Computed values

Task: estimate the rev-vdW-DF2 result for TaSe2 in P-6m2 (+1.5% biaxial strain in the (0001) plane).
Answer: density of states within about 0.4 eV of the Fermi level 0.693 states/eV per atom, energy relative to the unstrained cell 5.851 meV/atom and mean in-plane stress, positive in tension 2.832 GPa